gas-phase silyl group transfer between SiCl4 and SiHCl3 producing Si2Cl6 and HCl by r2SCAN-D4//ωB97X-D3(BJ) (remark: not checked against measurements) -> 298 K reaction enthalpy 89.3 kJ/mol
the gas-phase reaction Mo(CH2CHCH2)Cp(CO)2 → Mo(CH2CHCH2)Cp(CO) + CO by r2SCAN+rVV10//PBE0-D3(BJ) (remark: the same calculation in ωB97M-V missed its lab check; a ground state's spin is unsure) -> ΔH_298K of reaction 230.4 kJ/mol
gas-phase reaction Ni(dmap)2 → Ni(dmap) + dmap, dmap: 1-dimethylamino-2-propoxide by ωB97M(2)//PBE0-D3(BJ) (remark: not checked against measurements; a ground state's spin is unsure) -> ΔH_298K of reaction 473.1 kJ/mol
gas-phase protolysis MoH2Cp2 + HCOOH → MoH(HCOO)Cp2 + H2 by PW6B95-D3(BJ)//ωB97X-D3(BJ) (remark: the same calculation in ωB97M-V missed its lab check on transition metals' reaction enthalpies) -> 298 K reaction enthalpy -20.1 kJ/mol
the gas-phase silylation Pt(CH2CHCH2)2 + Si2H6 → Pt(CH2CHCH2)(SiH3) + SiH3CH2CHCH2 by PW6B95-D3(BJ)//ωB97X-D3(BJ) (remark: not checked against measurements) -> 298 K reaction enthalpy 56.4 kJ/mol
the gas-phase protolysis CuCl + HI → CuI + HCl by PW6B95-D3(BJ)//ωB97X-D3(BJ) (remark: the same calculation in ωB97M-V missed its lab check on transition metals' reaction enthalpies) -> 298 K reaction enthalpy -45.3 kJ/mol
gas-phase reaction NbOCl3 → NbOCl2 + Cl by ωB97M-V//PBE0-D3(BJ) (remark: not checked against measurements) -> ΔH_298K of reaction 429.8 kJ/mol
gas-phase reaction AlCpI2 → AlI2 + Cp by RPBE//PBE0-D3(BJ) (remark: not checked against measurements) -> ΔH_298K of reaction 249.0 kJ/mol
gas-phase reaction NO → N + O by r2SCAN+rVV10//PBE0-D3(BJ) (remark: not checked against measurements) -> ΔH_298K of reaction 632.3 kJ/mol
vapor-phase ligand metathesis of CuI with SiH2Cl2 giving CuCl and SiH2ClI by PW6B95-D3(BJ)//ωB97X-D3(BJ) (remark: not checked against measurements) -> 298 K reaction enthalpy 61.0 kJ/mol
gas-phase ligand exchange Ru(EtCp)(dmpd) + Al(CH3)3 → Ru(EtCp)(CH3) + Al(dmpd)(CH3)2, dmpd: 2,4-dimethylpentadienyl by PBE0-D3(BJ)//ωB97X-D3(BJ) (remark: not checked against measurements) -> 298 K reaction enthalpy 265.2 kJ/mol
the gas-phase reaction SiH3(NMe2) + HF → SiH3F + HNMe2 by ωB97M-V//PBE0-D3(BJ) (remark: not checked against measurements) -> ΔH_298K for the reaction -76.4 kJ/mol, ΔG_rxn at 298 K and 1 bar -79 kJ/mol, ΔG_rxn at 500 K and 1 bar -81 kJ/mol, ΔG_rxn at 700 K and 1 bar -82 kJ/mol
gas-phase reaction Al(iPr-amd)I2 → AlI2 + iPr-amd, iPr-amd: N,N'-diisopropylacetamidinate by ωB97M(2)//PBE0-D3(BJ) (remark: not checked against measurements) -> ΔH_298K of reaction 520.2 kJ/mol
gas-phase reaction CH3C(CH2)OH → CH2CCH2 + H2O by PBE0-D3(BJ) (remark: not checked against measurements) -> ΔH_298K of reaction 131.0 kJ/mol, reaction entropy at 298 K and 1 bar 144 J/(mol K)
the gas-phase reaction Al(tBu)3 → AlH(tBu)2 + Me2C=CH2 by ωB97M(2)//PBE0-D3(BJ) (remark: not checked against measurements) -> ΔH_298K for the reaction 81.4 kJ/mol
gas-phase reaction RuHCl2 → RuCl + HCl by PBE0-D3(BJ) (remark: not checked against measurements; spin-orbit coupling is treated only roughly) -> ΔH_298K for the reaction 205.7 kJ/mol, reaction entropy at 298 K and 1 bar 119 J/(mol K)
gas-phase reaction MoOCl4 + Si(OH)(OSiH3)3 → MoO(OSi(OSiH3)3)Cl3 + HCl, second reactant: a molecular model of a lone silanol; surface modeled: silica by ωB97M-V//ωB97X-D3(BJ) (remark: not checked against measurements; the new group bends back onto the metal, which a surface may not allow) -> 298 K reaction enthalpy -43.8 kJ/mol, reaction Gibbs energy ΔrG at 100 °C and 1 bar -19.8 kJ/mol, reaction Gibbs energy ΔrG at 200 °C and 1 bar -14.0 kJ/mol, reaction Gibbs energy ΔrG at 300 °C and 1 bar -8.4 kJ/mol, reaction Gibbs energy ΔrG at 400 °C and 1 bar -3.0 kJ/mol
the gas-phase reaction GaCl2(NHEt) → GaHCl2 + HN=CHMe by ωB97M-V//PBE0-D3(BJ) (remark: not checked against measurements) -> ΔH_298K for the reaction 121.5 kJ/mol, ΔG_rxn at 298 K and 1 bar 74 kJ/mol, ΔG_rxn at 500 K and 1 bar 40 kJ/mol, ΔG_rxn at 700 K and 1 bar 6 kJ/mol
gas-phase reaction GaH2(NMe2) → GaH + HNMe2 by PBE0-D3(BJ) (remark: not checked against measurements) -> ΔH_298K for the reaction 118.5 kJ/mol, reaction entropy at 298 K and 1 bar 148 J/(mol K)
gas-phase reaction ZrCl3(OtBu) → ZrCl3(OH) + Me2C=CH2 by ωB97M(2)//PBE0-D3(BJ) (remark: not checked against measurements) -> ΔH_298K for the reaction 91.0 kJ/mol
gas-phase reaction Si(NMe2)3(OtBu) → Si(NMe2)3(OH) + Me2C=CH2 by CCSD(T)//PBE0-D3(BJ) (remark: not checked against measurements) -> ΔH_298K for the reaction 60.2 kJ/mol
the gas-phase reaction WO2Br2 + H2 → WO2HBr + HBr by r2SCAN-D4//PBE0-D3(BJ) (remark: not checked against measurements) -> ΔH_298K for the reaction 132.1 kJ/mol
gas-phase reaction Zr(OiPr)4 + H2O → Zr(OH)(OiPr)3 + iPrOH by ωB97M-V//PBE0-D3(BJ) (remark: not checked against measurements; a structure keeps a stray imaginary mode) -> ΔH_298K for the reaction 10.7 kJ/mol, ΔG_rxn at 298 K and 1 bar -1 kJ/mol, ΔG_rxn at 500 K and 1 bar -10 kJ/mol, ΔG_rxn at 700 K and 1 bar -19 kJ/mol
gas-phase reaction Mo(CH2CHCH2)4 → Mo(CH2CHCH2)2 + CH2CHCH2CH2CHCH2 by r2SCAN+rVV10//PBE0-D3(BJ) (remark: not checked against measurements; a ground state's spin is unsure) -> ΔH_298K of reaction 226.3 kJ/mol